Simulation summary

Formula, Symmetry, System, Theory, Remark, Result
ZrTi2TaGe2, P4mm, "neutral Ta vacancy, 24-atom cell", BEEF-vdW, -, DOS near EF (about ±0.4 eV) 0.822 states/eV per atom
Sr2Pt4Ga3Sn, P-4m2, -, DFT-PBEsol, -, DOS near EF (about ±0.4 eV) 0.497 states/eV per atom
AlPt4La2Ge3, P-4m2, "V_Pt^{0} center (site 2 of 3), 30-atom supercell", DFT-PBEsol, -, DOS near EF (about ±0.4 eV) 0.556 states/eV per atom
RhPt2, I4/mmm, "neutral Rh vacancy, 27-atom cell", TM, -, DOS near EF (about ±0.4 eV) 1.484 states/eV per atom
BiMnZr3Sc3Sb, P-6, -, DFT-PBEsol, doubtful: it relaxed to a cell whose proportions differ from the given one's by over 8%, DOS near EF (about ±0.4 eV) 1.108 states/eV per atom; spin polarization ratio near the Fermi energy 2.87 %; largest atomic spin magnetic moment 0.845 μB; Sc3Zr3MnSb2–Sc3Zr3MnBi2 mixing energy (P-62m endmembers as reference) 0.382 meV atom⁻¹
LaBaTe2, P4/mmm, "S_Te center (next to 4 Ba and 2 La), 1 in every 16 substituted", DFT-PBEsol, -, DOS near EF (about ±0.4 eV) 0.534 states/eV per atom
Sc3Si5, P1, -, DFT (LDA), -, DOS near EF (about ±0.4 eV) 0.323 states/eV per atom
Pd2NiCoZr2Ge3, Amm2, -, DFT (LDA), -, DOS near EF (about ±0.4 eV) 0.627 states/eV per atom
Rh4TiCa2As3, P-4m2, "P_As center (4-fold site), 1 in every 9 substituted", DFT-r2SCAN, -, DOS near EF (about ±0.4 eV) 0.571 states/eV per atom
TaHf2S3Se3, P3m1, -, rVV10, -, DOS near EF (about ±0.4 eV) 0.290 states/eV per atom
Ti3Se4, P6_3/m, "Al_Ti center, 1 in every 12 substituted", vdW-DF2, -, DOS near EF (about ±0.4 eV) 0.709 states/eV per atom
Au3Ca4Sb, I4/mmm, "Ni_Au center (14-fold site), 1 in every 12 substituted", r2SCAN+rVV10, -, DOS near EF (about ±0.4 eV) 0.473 states/eV per atom; spin polarization ratio near the Fermi energy -9.79 %; largest atomic spin magnetic moment 0.614 μB
PbSnGa2Pt2Ba2Ge2, C2, -, DFT-r2SCAN, -, DOS near EF (about ±0.4 eV) 0.357 states/eV per atom; GH 35.48 GPa; Young's modulus (Voigt–Reuss–Hill average) 90.91 GPa; BaPtGaSnGe–BaPtGaPbGe mixing energy (Aem2 endmembers as reference) 2.631 meV atom⁻¹; Poisson's ratio (Voigt–Reuss–Hill average) 0.281; longitudinal wave velocity of the polycrystalline aggregate 3.629 km s⁻¹
TiWN2, P3m1, "neutral Ti vacancy (site 2 of 2), 32-atom cell", DFT-PBEsol, -, DOS near EF (about ±0.4 eV) 0.504 states/eV per atom
Hf6CN5, P2/m, "O_i^{0} center, 24-atom supercell", DFT (LDA), -, DOS near EF (about ±0.4 eV) 0.204 states/eV per atom
Ni3Ca2As4, P4mm, "Pb_As center (5-fold site), 1 in every 16 substituted", r2SCAN+SOC, -, DOS near EF (about ±0.4 eV) 0.487 states/eV per atom